Calculated properties

## gallium zinc oxide (amorphous, 1 Ga per 1 Zn), 13 O atoms (those within 4 Å of the defect) at an O vacancy (charge +2; the missing O was bonded to 2 Ga and 1 Zn; nearest metals Ga at 2.0 Å, Ga at 2.1 Å, Zn at 2.1 Å, Ga at 2.2 Å and Ga at 3.2 Å)
r2SCAN meta-GGA results
remark: not checked against measurements; a learned potential made the glass; includes a lasting rearrangement of the glass; without the cell's charged background, about 0.2 eV higher per unit of positive charge
mean initial-state O 1s binding-energy shift (relative to the same atoms without the defect): 0.08 eV

## β-silicon carbide, B–B complex (BC–BSi), 3C polytype, charge +1, spin 1/2, about Cs symmetry, nucleus: C with 4 Si at 1.88 to 1.89 Å, 6.16 Å from the atom with the most spin, mean of 2 alike
HSE06 hybrid DFT results
remark: probably depends on the cell's size
isotropic ¹³C hyperfine coupling a: 2.67 MHz
axial ¹³C hyperfine coupling b (A∥ = a + 2b): 2.41 MHz
net spin on the atom (in its Voronoi cell): 0.021 electrons
net s spin on the atom (in its PAW sphere): 0.001 electrons
net p spin on the atom (in its PAW sphere): 0.013 electrons

## Pd2Al3 (P-3m1), Ni2Al3-type (D5₁₃), [10-10] uniaxial-stress tension
r2SCAN meta-GGA results
distance between the Pd-Al neighbours that the load stretches most (at 12.5% tensile strain): 2.876 Å
distance between the Pd-Al neighbours that the load stretches most (at 15% tensile strain): 2.946 Å
distance between the Pd-Al neighbours that the load stretches most (at 17.5% tensile strain): 3.015 Å
distance between the Pd-Al neighbours that the load stretches most (at 20% tensile strain): 3.075 Å
distance between the Pd-Al neighbours that the load stretches most (at 22.5% tensile strain): 3.136 Å
distance between the Pd-Al neighbours that the load stretches most (at 25% tensile strain): 3.194 Å

## wurtzite AlN with Sr on 12.5% of the cation sites and Sn on 12.5% of the cation sites, stress-free, one quasi-random Al36Sr6Sn6N48 cell, uniform polarization reversal through the layered hexagonal structure
r2SCAN+rVV10 results
remark: this method missed its lab check; real films switch at far lower fields
intrinsic coercive field from the path's steepest slope (forward): 41.2 MV/cm
intrinsic coercive field from the path's steepest slope (backward): 43.0 MV/cm

## (010) surface of YF3, ligand transfer F* + AlCl(CH3)2 → Cl* + AlF(CH3)2, which hands Cl to a top Y atom (originally bonded to 8 F), lateral cell area of 1.66 nm²
r2SCAN+rVV10 results
remark: not checked against measurements
adsorption energy before reaction (negative if bound): -1.60 eV
reaction energy (from the separated reactants to the separated products): -0.10 eV
reaction energy (from the separated reactants to the adsorbed products, before desorption): -2.09 eV
desorption energy of the gaseous product: 1.99 eV

## gaseous Cu(nacnac)(CNMe), name: (N,N'-dimethyl-2,4-pentanediiminato)(methyl isocyanide)copper
G0W0@ωB97X-D3(BJ)//ωB97X-D3(BJ) results
remark: not checked against measurements
binding energy of occupied level 25 (counted from the highest, with levels of like energy grouped): 17.6 eV
binding energy of occupied level 26 (counted from the highest, with levels of like energy grouped): 18.9 eV
binding energy of occupied level 27 (counted from the highest, with levels of like energy grouped): 20.4 eV
binding energy of occupied level 28 (counted from the highest, with levels of like energy grouped): 21.4 eV
binding energy of occupied level 29 (counted from the highest, with levels of like energy grouped): 21.9 eV
binding energy of occupied level 30 (counted from the highest, with levels of like energy grouped): 23.0 eV

## interstitial H near the interface of HfO2 on Si(001), 0.7 Å into the amorphous HfO2 from interface 1, the upper (001) face of Si against HfO2, bonded to 1 O at charge +1, bonded to 1 Hf + 1 Si at charge -1
HSE06 hybrid DFT results
remark: one site in one model; a metastable level; its rebonding leaves an atom further out short of a bond; this method missed its lab check
transition level above valence band of Si (0/-1): 0.05 eV
transition level below conduction band of Si (0/-1): 1.08 eV
transition level above valence band of amorphous HfO2 (0/-1): 2.24 eV
transition level below conduction band of amorphous HfO2 (0/-1): 3.31 eV

## indium gallium oxide (amorphous, 1 In per 5 Ga), O atom (bonded to 1 In and 2 Ga; 3.83 Å from the defect) at an O vacancy (charge 0; the missing O was bonded to 3 Ga; nearest metals Ga at 1.9 Å, Ga at 2.2 Å, Ga at 2.4 Å, Ga at 2.6 Å and Ga at 3.9 Å)
HSE06 on r2SCAN geometries results
remark: such values missed their lab check; a learned potential made the glass
quadrupole coupling C_Q of ¹⁷O: 5.13 MHz